Calculated properties

According to r2SCAN+rVV10, chalcopyrite zinc silicon diarsenide has an electron DOS mass of 0.58 m0, a m*e along the lightest axis of 0.29 m0, an effective electron mass mn* in the direction of largest mass of 0.56 m0, an energy separation to the next conduction band at the CBM of 0.36 eV, a density of states effective mass of holes mdh of 0.40 m0 and an effective hole mass mh* along the direction of smallest mass of 0.29 m0.